Compound; System; Theory; Remark; Surface-normal component of the infrared intensity per cell [km/mol]
low-cristobalite SiO2(101) (single-silanol coverage: 4.9 nm⁻²); "band of the Mo-O stretch of O bonded to Mo and Si (mixed with the Si-O stretch of O bonded to Mo and Si; one mode per cell) at the reacting site after the step O-MoCl4* + SiH4 → O-MoHCl3* + SiH3Cl (earlier: MoCl5 binds at O-H and loses Cl as HCl), in-plane cell area of 1.6 nm²"; PBEsol; "not checked against measurements; the product may have lower forms"; 440